amorphous In-Ga-Zn oxide (In:Ga:Zn = 1:1:4), O atom (bonded to 1 Ga and 3 Zn; 3.17 Å from the defect) at an O vacancy (charge 0; the missing O was bonded to 1 Ga and 2 Zn; nearest metals Ga at 1.5 Å, Zn at 1.7 Å, Zn at 1.7 Å, Zn at 3.4 Å and Zn at 3.4 Å) by LAK on r2SCAN geometries (remark: such values missed their lab check; a learned potential made the glass) → ¹⁷O C_Q 2.12 MHz
amorphous In-Zn oxide (In:Zn = 1:1), O atom (bonded to 1 In and 3 Zn at 1.90 to 2.17 Å), defect-free, quenched sample 1 by r²SCAN (remark: such values missed their lab check; a learned potential made the glass) → ¹⁷O C_Q -1.73 MHz, EFG asymmetry parameter η 0.60